Computed values

Q: What does the study of adsorption in HSE06 (starting from r²SCAN's structures) give for the (111) facet of zirconium zinc nitride (Zr4Zn2N) in Fd-3m (remark: on one of two sides that nearly tie)?
A: The adsorption energy of OH by HSE06 is -2.534 eV and the adsorption energy of H less that of OH by HSE06 is 1.06 eV.

Task: estimate the r2SCAN result for intermetallic Pt3SnBi5 (10-1) in P2/m.
Answer: surface energy 0.8 J/m2

Task: estimate the r²SCAN+rVV10 result for dysprosium tin antimonide (Dy10Sn3Sb3) in P-62m.
Answer: bulk modulus 73 GPa

Q: What does r2SCAN give for the (110) facet of barium zirconium sulfide (Ba2Zr3S8) in C2/m?
A: The surface energy is 0.4 J/m2.

Q: What does RPBE give for the (100) facet of barium palladium tin antimonide (BaPd2SnSb) in P21/m (slab: large)?
A: The adsorption energy of S by RPBE is -1.43 eV.

Q: What does r2SCAN give for O8SiZr3 in I-42m?
A: The static dielectric constant is 21.

Task: estimate the r²SCAN+rVV10 result for Al2Ba6O10 (301) in I4/m.
Answer: surface energy 0.8 J/m2

Task: estimate the r²SCAN+rVV10 result for Y6CN2 in C2/m.
Answer: formation energy -1.0 eV/atom

Q: What does r2SCAN give for PbFCl-type BaFI (001)?
A: The ionization energy is 7.0 eV.

Q: What does r2SCAN give for Ca3Ni4B4N3 in I4/mmm?
A: The bulk modulus is 152 GPa.

Q: What does the study of a defect (r²SCAN, against HSE06's band edges) give for mercury substituting for bismuth (Hg_Bi) in bismuth tantalum oxide (Bi7Ta3O18) in C2/m?
A: The defect's formation energy in mid-gap, under the growth that favours it is 0.01 eV.

Q: What does r²SCAN+D4 give for NO4Y in Pcca?
A: The bulk modulus is 57 GPa.

Task: estimate the HSE06+D3 result for Na2InAlS4 in I-4.
Answer: computed band gap 3.9 eV

Q: What does r²SCAN+rVV10 give for Ca2NO3P (011) in Pnma?
A: The surface energy is 1.2 J/m2.

Task: estimate the G0W0 from r²SCAN result for actinium aluminum selenide (Ac3AlSe6) in Cmc21.
Answer: computed band gap by G0W0 3.37 eV

Task: estimate the r2SCAN result for ordered Mg0.5Zn0.5TiO3 (10-14) in R3.
Answer: surface energy 1.1 J/m2

Q: What does HSE06 give for MgMnTe2 in P-4m2?
A: The computed band gap is 3.2 eV.

Task: estimate the r2SCAN result for ordered MgSiAs1.5P0.5 in C2.
Answer: shear modulus 34 GPa and Young's modulus 87 GPa

Q: What does r2SCAN give for intermetallic Mn3Pt in P-4m2?
A: The net magnetic moment is 0.0 μB/atom.

Q: What does r²SCAN+rVV10 give for In4SnSe8 in R3m?
A: The density is 5.74 g/cm³, the energy above competing phases is 12 meV/atom and the cohesive energy is 3.33 eV/atom.

Q: What does HSE06 give for magnesium niobium oxide (Mg3Nb2O8) in I41/a?
A: The volume is 11 Å³/atom.

Task: estimate the DD-r²SCANH with spin-orbit coupling result for CsSb2O4(PO4) in C2/m.
Answer: excess of the least direct gap over the band gap by DD-r2SCANH 0.16 eV

Task: estimate the r²SCAN+rVV10 result for Pb2SeS in R-3m.
Answer: formation energy -0.7 eV/atom

Q: What does r²SCAN+U give for Ac3CoO6 in P21/c?
A: The formation energy is -2.9 eV/atom.